| formula | system | theory | remark | formation energy of a shear domain wall within the FK model [eV/nm] | tensile DW energy (FK model) [eV/nm] | width of a tensile domain wall in the Frenkel–Kontorova model [nm] |
|---|---|---|---|---|---|---|
| R-stacked bilayer MoSe2 sliding from the AbA BcB to the AbA CaC configuration | +1% in-plane biaxial strain, sites labeled bottom to top, uppercase for anions and lowercase for cations | r2SCAN+rVV10 | not checked against measurements | 0.853 | 1.381 | 6.30 |
| antiparallel BL PtSe2 in the AbC AcB → AbC BaC sliding transition | -2% in-plane biaxial strain, sites labeled bottom to top, uppercase for anions and lowercase for cations | r2SCAN+rVV10 | not checked against measurements | 0.829 | 1.405 | 5.55 |
| R-type H-MoTe2 homobilayer undergoing interlayer translation from AbA BcB to AbA CaC registry | P⊥ = 8 GPa, sites bottom → top, anions uppercase | rev-vdW-DF2 | not checked against measurements; sensitive to the choice of valence shells | 1.840 | 2.949 | 2.55 |
| R-stacked bilayer MoS2 sliding from the AbA BcB to the AbA CaC configuration | -4% in-plane biaxial strain, sites labeled bottom to top, uppercase for anions and lowercase for cations | r2SCAN+rVV10 | not checked against measurements | 0.977 | 1.575 | 7.81 |